DFT results

| Formula | Case | Method | Remark | Reaction entropy at 298 K and 1 bar [J/(mol K)] | Zero-point contribution to the reaction enthalpy [kJ/mol] |
|---|---|---|---|---|---|
| gas-phase H2O activation by Ru(CH2CHCH2)2 through oxidative addition to yield RuH(CH2CHCH2)2(OH) | - | ωB97X-D3(BJ) | - | -155.8 | 11.8 |
| gas-phase reaction MoO2(acac)2 + SiH(NH2)3 → MoH(O)(OSi(NH2)3)(acac)2 | second reactant: a molecular model of a hydride on nitride; surface modeled: silicon nitride; acac: acetylacetonate | ωB97X-D3(BJ) | a species has a lower, rearranged form | -206.9 | 10.1 |
| gas-phase silylation ScCp2Cl + Si2H6 → Sc(SiH3)Cp2 + SiH3Cl | - | ωB97X-D3(BJ) | - | 0.2 | -1.6 |
| homogeneous gas reaction in which ReF6 and AlH(CH3)2 swap ligands to yield ReHF5 and Al(CH3)2F | - | ωB97X-D3(BJ) | - | 25.7 | 7.5 |
| gas-phase formation of PtH2(CO)2 and CH4 from PtH(CH3)(CO)2 and H2 by protonolysis | - | ωB97X-D3(BJ) | - | 13.3 | 14.3 |
| the gas-phase abstraction IrF6 + GeH3 → IrF5 + GeH3F | - | ωB97X-D3(BJ) | a ground state's spin is unsure | 36.6 | 3.9 |
| the gas-phase silylation MoH2(EtCp)2 + SiH4 → MoH(EtCp)2(SiH3) + H2 | - | ωB97X-D3(BJ) | - | -37.8 | -6.9 |
| homogeneous gas reaction in which HfH(CH3O)3 and SiH4 swap ligands to yield HfH2(CH3O)2 and SiH3OCH3 | - | ωB97X-D3(BJ) | - | 36.7 | 1.0 |